Crystal  Space group  Method  Density [g/cm³]  Energy above competing phases [meV/atom]  Cohesive energy [eV/atom]  States at Fermi level [per eV per atom]
KLuPt₂  R-3m  r2SCAN+rVV10  9.62  452  4.90  0.15